Compound; Space group; Method; Average volume per atom [Å³/atom]
Ac₄Mn; P3̄m1; DFT-r2SCAN; 41.5
LaPdGe; C2/m; DFT-r2SCAN; 23.1